crystal, system, theory, remark, result
"stepped Si(001)-2x1:Cl surface, SB steps, rebonded edge structure", "reaction SiH3(g) + Cl* → SiH3Cl(g) (abstraction by a radical) at a surface Si atom that is rebonded to a step, 4.73 nm² cell", transition-state theory on HSE06-D3(BJ)//r2SCAN+rVV10, r2SCAN+rVV10 missed its lab check on barriers; a barrierless path may exist; its electronic state is in doubt, "log10 r (r in s⁻¹ per free site), from the gas phase at 1 Torr and 1000 °C 4.6"
α-quartz SiO2(0001) surface with 9.7 geminal OH groups per nm², "etch step (*O)Si(OH)3 + H2O(g) → *OH + Si(OH)4(g) (H2O breaking the last Si-O back bond, with a neighbouring group of the surface as the proton's relay; once the site has reacted with 1 H2O), 1.44 nm² cell", transition-state theory on HSE06-D3(BJ)//r2SCAN+rVV10, r2SCAN+rVV10 missed its lab check on barriers; a higher saddle may lie on the way, log₁₀ of the barrier-crossing rate (s⁻¹ per free site) from the gas phase at 25 °C and 1 Torr -19.7; log₁₀ of the barrier-crossing rate (s⁻¹ per free site) from the gas phase at 250 °C and 1 Torr -10.9; log₁₀ of the barrier-crossing rate (s⁻¹ per free site) from the gas phase at 600 °C and 1 Torr -6.1; log₁₀[k(25 °C)/s⁻¹] for reaction from the adsorbed complex -18.7; log₁₀[k(250 °C)/s⁻¹] for reaction from the adsorbed complex -5.7; log₁₀[k(600 °C)/s⁻¹] for reaction from the adsorbed complex 1.3
clean Si(001)-2×1, "reaction C2H4(g) → C2H4* (addition to dangling bonds; one C atom bonds to each site) at neighbouring atoms of two dimers in one row (bare Ge and bare Ge), 2.36 nm² cell", transition-state theory on rev-vdW-DF2//r2SCAN+rVV10, "r2SCAN+rVV10 missed its lab check on barriers; a state with two lone dangling bonds may have a lower, spin-polarized form", "log10 r (r in s⁻¹ per free site), from the gas phase at 1 Torr and 400 °C 4.0; log10 r (r in s⁻¹ per free site), from the gas phase at 1 Torr and 600 °C 3.6; log10 r (r in s⁻¹ per free site), from the gas phase at 1 Torr and 800 °C 3.4; log10 r (r in s⁻¹ per free site), from the gas phase at 1 Torr and 1000 °C 3.2; lg(k/s⁻¹), adsorbed state → TS, at 400 °C 10.9; lg(k/s⁻¹), adsorbed state → TS, at 600 °C 11.2"